{"formula": "reaction Ni(CH2CHCH2)(Cp)* + H* → Ni(CH2CHCH2)* + CpH* on Al-terminated Ni2Al3(10-11)", "xc": "r²SCAN+rVV10//rev-vdW-DF2", "remark": "this method puts whole depositions too far uphill", "reaction energy at infinite separation of the adsorbed species [eV]": -2.77}
{"formula": "a-In–Ga–Zn–O with cation ratio In:Ga:Zn = 1:1:4", "case": "O atom (bonded to 2 In and 2 Zn; 2.56 Å from the defect) at an O vacancy holding one H (charge -1; as H on metal; the missing O was bonded to 1 In and 2 Zn; nearest metals Zn at 1.6 Å, Zn at 1.8 Å, In at 1.8 Å, Zn at 2.8 Å and In at 2.9 Å)", "xc": "LAK on r²SCAN geometries", "remark": "such values missed their lab check; a learned potential made the glass; metals trap two of the electrons, and in HSE06 such forms are almost never as stable as charge +1", "¹⁷O quadrupole coupling constant (C_Q) [MHz]": -1.69}
{"formula": "h-BN", "sg": "P6_3/mmc", "case": "defect pair of a substitutional Be impurity at the B site and a substitutional Si impurity at the B site, at the measured lattice, charge -1, spin 1/2, about C1 symmetry, nucleus: N with 2 B at 1.42 to 1.43 Å and 1 Si at 1.70 Å, 1.7 Å from the atom with the most spin", "xc": "hybrid DFT (HSE06)", "remark": "this charge is never the stable one", "nitrogen-14 hyperfine interaction tensor eigenvalue closest to zero [MHz]": 17.7, "¹⁴N principal hyperfine coupling constant (middle by magnitude) [MHz]": 18.0, "A(¹⁴N) principal value (largest in magnitude) [MHz]": 25.8, "part of the ¹⁴N hyperfine constant a_iso due to core-electron spin polarization [MHz]": -2.09}
{"formula": "amorphous In-Zn oxide (In:Zn = 1:2)", "case": "O atom (bonded to 2 In and 2 Zn; 2.48 Å from the defect) at an O vacancy holding one H (charge -1; as H on metal; the missing O was bonded to 1 In and 3 Zn; nearest metals Zn at 1.9 Å, Zn at 2.1 Å, In at 2.3 Å, Zn at 2.4 Å and Zn at 2.8 Å)", "xc": "DFT (r2SCAN)", "remark": "such values missed their lab check; a learned potential made the glass; it may ionize in a larger cell; metals trap two of the electrons, and in HSE06 such forms are almost never as stable as charge +1; the sign means little, as η is near 1", "¹⁷O quadrupole coupling constant (C_Q) [MHz]": 1.92, "quadrupolar asymmetry": 0.96}